We ran RPBE on Ag_2 cluster on the clean RuO$_{2}$(110) surface (most stable configuration found, no reaction with the surface) (remark: the same calculation in r2SCAN+rVV10 missed its lab check; the slab's magnetism may be an artefact) and found that its E$_{b}$ = [n E$_{adatom}$/slab − E$_{cluster}$/slab − (n − 1) E$_{slab}$]/n is 0.44 eV, its dissociation energy for loss of one atom as an isolated adatom is 0.87 eV, its formation energy per atom with respect to bulk metal is 0.58 eV and its cohesive energy per atom of the adsorbed cluster, including its bonding to the surface, vs. free atoms (positive = bound) is 1.44 eV. When Cu_4 on F-terminated TiN(111), F filling every site of the next N layer (most stable configuration found, no reaction with the surface) is calculated with DFT (PBEsol) (remark: the same calculation in r2SCAN+rVV10 missed its lab check; the intact adatom is only metastable; an idealized termination), the E$_{b}$ = [n E$_{adatom}$/slab − E$_{cluster}$/slab − (n − 1) E$_{slab}$]/n is 1.70 eV and the dissociation energy for loss of one atom as an isolated adatom is 2.44 eV. When an adsorbed Re 2-mer on O-modified W(110) (2×1 adlayer, θ = 1/2, threefold-coordinated sites) (lowest-energy configuration found, surface reaction allowed) is calculated with DFT (PBEsol) (remark: the same calculation in r2SCAN+rVV10 missed its lab check; it reacts with the surface, and a lower structure may well be missing), the E$_{b}$ = [n E$_{adatom}$/slab − E$_{cluster}$/slab − (n − 1) E$_{slab}$]/n is 1.03 eV, the formation energy per atom with respect to bulk metal is 2.05 eV and the cohesive energy per atom of the adsorbed cluster, including its bonding to the surface, vs. free atoms (positive = bound) is 6.74 eV. We ran rev-vdW-DF2 on Al_5/SiO$_{2}$(101) (α-cristobalite, 2.4 OSiMe3 nm⁻², 2.4 OH nm⁻²) (most stable configuration found, no reaction with the surface) (remark: the same calculation in r2SCAN+rVV10 missed its lab check; may include a change of the surface itself; an atom lies within the surface; includes the cost of raising sunken adatoms to the surface; rests on an intact structure that is metastable against reacting with the surface) and found that its E$_{b}$ = [n E$_{adatom}$/slab − E$_{cluster}$/slab − (n − 1) E$_{slab}$]/n is 1.06 eV and its dissociation energy for loss of one atom as an isolated adatom is 1.62 eV. We ran r²SCAN+rVV10 on a 5-atom Cu cluster on bare cubic TaN(100), distorted (lowest form found, unreacted with the surface) (remark: this method missed its lab check; the slab's magnetism may be an artefact; a soft, vacancy-free slab, unlike the real crystal; the flat form isn't level) and found that its E$_{b}$ = [n E$_{adatom}$/slab − E$_{cluster}$/slab − (n − 1) E$_{slab}$]/n is 0.70 eV. When a 6-atom Au cluster on bare rutile TiO2(110) (lowest form found, unreacted with the surface) is calculated with DFT (PBEsol) (remark: the same calculation in r2SCAN+rVV10 missed its lab check; depends on the slab's thickness), the E$_{b}$ = [n E$_{adatom}$/slab − E$_{cluster}$/slab − (n − 1) E$_{slab}$]/n is 1.65 eV, the dissociation energy for loss of one atom as an isolated adatom is 1.72 eV, the formation energy per atom with respect to bulk metal is 1.26 eV, the cohesive energy per atom of the adsorbed cluster, including its bonding to the surface, vs. free atoms (positive = bound) is 2.47 eV, the ΔE of fission into supported clusters of size 4 and 2 is 0.91 eV and the ΔE of fission into supported clusters of size 3 and 3 is 1.31 eV. We ran r²SCAN+rVV10 on cluster of 4 Re atoms on Cu(111) (most stable configuration found, no reaction with the surface) (remark: this method missed its lab check) and found that its E$_{b}$ = [n E$_{adatom}$/slab − E$_{cluster}$/slab − (n − 1) E$_{slab}$]/n is 2.25 eV, its dissociation energy for loss of one atom as an isolated adatom is 3.54 eV, its formation energy per atom with respect to bulk metal is 2.58 eV, its cohesive energy per atom of the adsorbed cluster, including its bonding to the surface, vs. free atoms (positive = bound) is 5.38 eV and its ΔE of fission into supported clusters of size 2 and 2 is 4.17 eV. When a 3-atom Ti cluster on bare GaN(10-10) (lowest form found, unreacted with the surface) is calculated with rev-vdW-DF2 (remark: the same calculation in r2SCAN+rVV10 missed its lab check; the intact adatom is only metastable; rests on an intact structure that is metastable against reacting with the surface), the E$_{b}$ = [n E$_{adatom}$/slab − E$_{cluster}$/slab − (n − 1) E$_{slab}$]/n is 0.06 eV. When 5-atom Cu cluster on the clean buckled-dimer Si(100)-p(2×2) surface (most stable configuration found, no reaction with the surface) is calculated with DFT (PBEsol) (remark: the same calculation in r2SCAN+rVV10 missed its lab check; may include a change of the surface itself; an atom lies within the surface; includes the cost of raising sunken adatoms to the surface; the intact adatom is only metastable; rests on an intact structure that is metastable against reacting with the surface), the E$_{b}$ = [n E$_{adatom}$/slab − E$_{cluster}$/slab − (n − 1) E$_{slab}$]/n is -0.19 eV and the dissociation energy for loss of one atom as an isolated adatom is -0.04 eV. We ran r²SCAN+rVV10 on a cluster of 2 Ru atoms on a MoTe$_{2}$ monolayer (most stable configuration found, no reaction with the surface) (remark: this method missed its lab check; an atom lies within the surface; includes the cost of raising sunken adatoms to the surface; rests on an intact structure that is metastable against reacting with the surface; the flat form isn't level) and found that its E$_{b}$ = [n E$_{adatom}$/slab − E$_{cluster}$/slab − (n − 1) E$_{slab}$]/n is -1.21 eV and its dissociation energy for loss of one atom as an isolated adatom is -2.42 eV. We ran RPBE on cluster of 3 Nb atoms on Al(111) (most stable configuration found, no reaction with the surface) (remark: the same calculation in r2SCAN+rVV10 missed its lab check) and found that its E$_{b}$ = [n E$_{adatom}$/slab − E$_{cluster}$/slab − (n − 1) E$_{slab}$]/n is 1.39 eV, its formation energy per atom with respect to bulk metal is 1.40 eV and its cohesive energy per atom of the adsorbed cluster, including its bonding to the surface, vs. free atoms (positive = bound) is 4.98 eV. We ran r²SCAN+rVV10 on 3-atom Sb cluster on the clean buckled-dimer Ge(100)-p(2×2) surface (most stable configuration found, no reaction with the surface) (remark: this method missed its lab check; may include a change of the surface itself; the intact adatom is only metastable) and found that its E$_{b}$ = [n E$_{adatom}$/slab − E$_{cluster}$/slab − (n − 1) E$_{slab}$]/n is 0.40 eV and its dissociation energy for loss of one atom as an isolated adatom is -0.04 eV.